DFT results

rhombohedral HfTaC₂(11-20) (space group #166), d_slab = 6.4 Å by DFT-PBEsol => E_vac − EF 3.83 eV